First-principles data

[PBEsol on rescaled r²SCAN geometries] Ta (Im-3m), free-standing 0.46 nm diameter [100] nanowire, 3 atoms per repeat (remark: functionals differ widely on its moments): N(E_F) = 1.36 states/(eV atom)
[r²SCAN] cubic ruthenium monosilicide (Pm-3m), freestanding 0.62-nm-thick (110)-oriented thin film, 3 ML thick: N(E_F) = 0.443 states/(eV atom)
[r²SCAN] NiSi (Pnma), free-standing 0.74 nm diameter [001] nanowire, 20 atoms per repeat, as Ni10Si10 (remark: partly reconstructed from the ideal cut): N(E_F) = 0.558 states/(eV atom)
[RPBE on rescaled r²SCAN geometries] cubic Mo₃Al (Pm-3n), freestanding [111]-oriented nanowire, 0.6 nm in diameter,, 16 atoms/cell, cell formula Al₄Mo₁₂ (remark: functionals differ widely on its moments; its moments gain little, and may vanish with more k-points): N(E_F) = 0.665 states/(eV atom)